1. Ir in place of one Si atom in the top plane of the Si/Ti-terminated Ti5Si3(0001) surface: rev-vdW-DF2 Δz of Ir from the topmost clean-surface atoms (positive outward) -0.11 Å, off-centre displacement of the iridium atom 0.13 Å, distance between Ir and the closest Ti atom 2.47 Å, distance between Ir and the closest Si atom 3.01 Å, Bader net atomic charge Q(Ir) -1.64 e, maximum host-atom displacement 0.24 Å
2. aqueous [Bi(SO$_{4}$)$_{2}$(H$_{2}$O)$_{6}$]⁻ ion, dodecahedral, singlet, ligand bound by 2 sulfuryl O; ligand, in any protonation state: sulfate: ωB97M-V/SMD//B3LYP-D4 with 12 explicit outer waters total outer-water charge (IAO) -0.08 e
3. hydroxylated α-Al2O3(0001), with 15.3 bridging OH per nm², C atom (in C9H24HfN3; bonded to 2 H, N and C; one of 3 alike) of the adsorbed product of the step O-H* + Hf(NEtMe)4 → O-Hf(NEtMe)3* + HNEtMe, coverage 0.73 per nm²: r2SCAN ΔSCF on r2SCAN+rVV10 geometries (remark: not checked against measurements; the product may have lower forms) initial-state contribution to the C 1s core-level shift relative to C bonded to 2 H, N and C in gaseous Hf(NEtMe)4 -0.67 eV
4. reaction AlH(CH3)2* → Al(CH3)2* + H* on Al-terminated γ-TiAl(110) precovered with 8.8 Cl per nm², surface cell area 1.37 nm²: RPBE//rev-vdW-DF2 (remark: this method puts whole depositions too far uphill; the surface itself rearranges; the layer rearranges into a lower form than its reference; it may split as it lands; an adsorbed state may be short-lived; the layer has a lower arrangement that the search missed; the search may have missed a lower arrangement of the layer; may include a further rebuilding of the surface; the layer is metastable) reaction energy relative to isolated adsorbed species, without coadsorbate interactions -0.10 eV
5. Ir interstitial in a-Zr$_{2}$Al$_{2}$O$_{7}$, charge state -1, E$_{F}$ at midgap, averaged over the lowest-energy site of each cell: DFT-r2SCAN (remark: not checked against measurements; a learned potential made the glass) insertion energy relative to bulk Ir 4.45 eV, solution energy relative to a free Ir atom -2.65 eV
6. amorphous ternary oxide containing gallium and zinc in a mole ratio of 1 to 2, O atom (of those within 4 Å) whose 1s level changes most at an O vacancy (charge +2): LAK with a full core hole on r2SCAN geometries (remark: such values missed their lab check; a learned potential made the glass; most sites include a lasting rearrangement of the glass) O K-edge absorption onset shift relative to the same atom without the defect, maximum over 31 sites 0.88 eV, O K-edge onset shift std. dev. (1σ, 31 sites) 0.47 eV, O K-edge onset shift relative to the same atom without the defect, averaged over the 5 sites bonded to 2 Ga and 1 Zn 0.06 eV, O K-edge onset shift relative to the same atom without the defect, averaged over the 4 sites bonded to 2 Ga and 2 Zn 0.04 eV, O K-edge onset shift relative to the same atom without the defect, averaged over the 6 sites bonded to 1 Ga and 2 Zn -0.54 eV, O K-edge onset shift relative to the same atom without the defect, averaged over the 10 sites bonded to 1 Ga and 3 Zn -0.05 eV
7. Si vacancy near the interface in a HfO$_{2}$/SiO$_{2}$/Si$_{0.75}$Ge$_{0.25}$(001) stack, Si$_{0.75}$Ge$_{0.25}$ strained to Si, 3.1 Å deep in Si$_{0.75}$Ge$_{0.25}$, from interface 1 at its top (001) face bordering SiO$_{2}$: HISS (remark: one site in one model; shallow levels aren't counted; the defect moves or rebonds away from this site; a nearby site is lower; a lower state of another sort isn't counted) most stable defect charge state with the Fermi energy at the valence-band maximum of Si$_{0.75}$Ge$_{0.25}$ 1 e, stable defect charge state at E$_{F}$ = E$_{C}$ of Si$_{0.75}$Ge$_{0.25}$ -2 e
8. otherwise uncovered (11-20) surface of InN, reaction NH3(g) + CH3* → NH2* + CH4(g) (exchange with a surface group; the molecule's H atom bonds to the surface group's C atom, and the rest of the molecule stays on the surface) at a surface In atom, neighbouring N site occupied by H, cell area 1.40 nm²: transition-state theory on HSE06-D3(BJ)//r2SCAN+rVV10 (remark: not checked against measurements) log₁₀ of the rate of crossing the barrier from the gas, per free site, in s⁻¹, at p = 1 Torr and T = 400 °C 0.1, log₁₀ of the rate of crossing the barrier from the gas, per free site, in s⁻¹, at p = 1 Torr and T = 550 °C 0.4, log₁₀ of the rate of crossing the barrier from the gas, per free site, in s⁻¹, at p = 1 Torr and T = 700 °C 0.7, log10 of the rate constant in s⁻¹ from the adsorbed state at 400 °C 0.1, log10 of the rate constant in s⁻¹ from the adsorbed state at 550 °C 2.4, log10 of the rate constant in s⁻¹ from the adsorbed state at 700 °C 4.0
9. InGaZnO4 in P2/m, Hf on In's site next to a vacancy of Ga, with its cations ordered, on the In site with 6 O neighbours at a mean 2.19 Å, net spin 0 μB at charge +2 and 1 μB at charge +1, in a metastable form at charge +2 and +1: DFT-HSE06 (remark: the same atoms are lower as another defect; the spin is unsure; may be a broken-symmetry spin state) transition level ε(2+/+) measured from the VBM 0.67 eV, transition level ε(2+/+) measured down from the CBM 2.35 eV
10. bare rutile TiO2(110), ordered monolayer of the sulfonic acid C10H5F17O3S (R-SO3H → RSO3* + H*, R = 1H,1H,2H,2H-perfluorodecyl, H* on a surface anion), 3.49 molecules per nm², 2 per cell: rev-vdW-DF2 (remark: this kind of calculation missed its lab check; sensitive to the slab's thickness; such changes were mostly too negative) work function shift relative to the uncoated surface, from the vacuum potential step in the absence of band bending 1.10 eV
11. chd adsorbed on Ir(111) precovered with 5.8 CO per nm², 1.03 nm² cell, chd: 1,3-cyclohexadiene: rev-vdW-DF2 (remark: the layer rearranges into a higher form than its reference, and a lower one may exist) net QTAIM charge on the adsorbate -0.02 e, work function shift upon adsorption -0.72 eV, maximum harmonic vibrational wavenumber of the adsorbate 3031 1/cm
12. COOH(ads) → CO(ads) + OH(ads) on HfSi(210) (Si termination, cell axes b < c < a): harmonic transition-state theory on optB88-vdW//rev-vdW-DF2 (remark: the same calculation in rev-vdW-DF2 missed its lab check on barriers) lg(k$_{fwd}$/s⁻¹) at 200 °C 11.7, lg(k$_{fwd}$/s⁻¹) at 300 °C 12.0, lg(k$_{fwd}$/s⁻¹) at 400 °C 12.2, common logarithm of the rate constant of the back reaction in s⁻¹ per site, at 300 °C and unit coverages 0.0
13. a single In adatom on Mo(211): DFT-PBEsol (remark: the same calculation in r2SCAN+rVV10 missed its lab check on metal adatoms) energy change on adsorbing an isolated atom on the surface (negative if bound) -3.945 eV
14. wurtzite AlN, Ge atom occupying an Al lattice site next to a vacancy on the N sublattice (Ge$_{\mathrm{Al}}$–V$_{\mathrm{N}}$), total spin moment of 0 μB in the 0 charge state and 1 μB in the -1 charge state, with a metastable structure in the 0 charge state: DFT-r2SCAN (remark: one charge is never the lowest (negative U); such values missed their lab check) emission bandwidth at 0 K for hole capture by a center of charge -1 0.52 eV
15. a single Mg adatom at an A step (with a square microfacet) of Rh(111): transition-state theory on r2SCAN+rVV10 with PBEsol's prefactor (remark: this method missed its lab check on barriers; the slab's magnetism may be an artefact; only a scale, as the barrier is under 3 kT) k$_{terrace}$ per path for hopping (T = 100 °C) 1.9e+11 s⁻¹, k$_{terrace}$ per path for hopping (T = 250 °C) 4.1e+11 s⁻¹, k$_{terrace}$ per path for hopping (T = 400 °C) 6.1e+11 s⁻¹
16. CdF$_{2}$(111), reaction Cd* + 2 F* + 2 Si(CH3)3(OCH3)(g) → Cd vacancy + Cd(OCH3)2(g) + 2 SiF(CH3)3(g) at a top Cd atom (originally bonded to 7 F), 1.50 nm² surface cell: r2SCAN+rVV10 (remark: this method missed its lab check on which materials etch) overall reaction energy per atom removed 4.52 eV
17. amorphous phase of In-Ga-Zn-O with 1:2:1 cation stoichiometry, Zn atom (neighbours O at 1.85, 1.88, 2.13 and 2.25 Å; nearest metal Ga at 3.03 Å; 2.21 Å from the defect) at an O vacancy (charge +2; the missing O was bonded to 2 Ga and 2 Zn; nearest metals Ga at 2.1 Å, Zn at 2.2 Å, Zn at 2.5 Å, Ga at 2.6 Å and Ga at 3.4 Å): LAK ΔSCF on r2SCAN geometries (remark: not checked against measurements; a learned potential made the glass; without the cell's charged background, about 0.2 eV higher per unit of positive charge) ΔE$_{B}$(Zn 2p) with respect to the pristine-film Zn average 0.68 eV
18. CH3CH2OH adsorbed on Ru(0001) precovered with 1.3 dmpd per nm², 1.59 nm² cell, dmpd: 2,4-dimethylpentadienyl: optB88-vdW//rev-vdW-DF2 (remark: the same calculation in rev-vdW-DF2 missed its lab check on clean surfaces; the clean surface's cell may differ in width) coverage-induced change in adsorption energy from the clean surface (positive if weaker) 0.13 eV
19. Si_2O≡Si dangling bond near the Si(001)/Al$_{2}$O$_{3}$ interface, 0.6 Å into the Si from interface 2, the lower (001) face of Si against Al2O3, total charge 0, reaction: Si• + HCl → Si-Cl + H: r2SCAN+rVV10 (remark: one path at one site in one model; the released atom ends up bonded, not free; an end point may not be fully relaxed; the path dips below its start; not checked against measurements) relative energy of the initial state (zero: separated neutral dangling bond and HCl gas molecule) 0.34 eV
20. anatase TiO$_{2}$ supercell of 16 formula units with 1 Al and 1 V substituting for Ti, lowest-energy ordering sampled, stress-free Pm structure: r2SCAN+rVV10 (remark: not checked against measurements) normalised weight w_O at the valence band edge 0.96, V weight at the conduction band minimum (CBM) 0.73, O weight at the conduction band minimum (CBM) 0.15, Ti weight at the conduction band minimum (CBM) 0.12
21. diffusion of the pair of substitutional S and a vacancy on Al sites along the coincidence interface of Al-terminated θ-CuAl2(001) with TiN(001), coincidence-site match of 1:4 surface cells, θ = 0°, TiN strain 0.3%, 0.3%: RPBE (remark: the same calculation in r2SCAN missed its lab check; an idealized interface) ΔE$_{seg}$ (reference: same defect in bulk CuAl$_{2}$, negative = segregation favored) -0.65 eV
22. homogeneous gas-phase protolytic reaction between WOCl$_{3}$F and HF producing WOCl$_{2}$F$_{2}$ and HCl: ωB97M-V//ωB97X-D3(BJ) Eckart tunneling coefficient of the highest-lying transition state at 100 °C 1.1, Eckart tunneling coefficient of the highest-lying transition state at 200 °C 1.1, Eckart tunneling coefficient of the highest-lying transition state at 300 °C 1, Eckart tunneling coefficient of the highest-lying transition state at 400 °C 1
23. amorphous phase of In-Ga-Zn-O with 1:1:2 cation stoichiometry, O atom (neighbours Ga at 1.82 Å (which has 4 O), Zn at 1.90 Å (4 O), In at 2.10 Å (6 O)), defect-free, melt-quenched sample 7, broadened by 1 eV, energy scale aligned to the experimental peak of ZnO: LAK with a full core hole on r2SCAN geometries (remark: not checked against measurements; a learned potential made the glass) X-ray absorption cross-section σ at O K-edge peak 1 of 2 1.05 Mb, O K-edge absorption cross section at the 2nd of 2 peaks 0.64 Mb
24. cubic GaAs, Se atom occupying an As lattice site next to a vacancy on the Ga sublattice (Se$_{\mathrm{As}}$–V$_{\mathrm{Ga}}$), charge -1, spin 1/2, about Cs symmetry, nucleus: As with 4 Ga at 2.45 to 2.47 Å, 4.16 Å from the atom with the most spin, mean of 2 alike: DFT-HSE06 (remark: probably depends on the cell's size; the isotropic part lacks core polarization; in a test radical the isotropic part was over 25% off the all-electron value) smallest-magnitude principal value of the ⁷⁵As hyperfine tensor -2.46 MHz, ⁷⁵As principal hyperfine coupling constant of intermediate magnitude -2.68 MHz, largest-magnitude principal value of the ⁷⁵As hyperfine tensor 23.9 MHz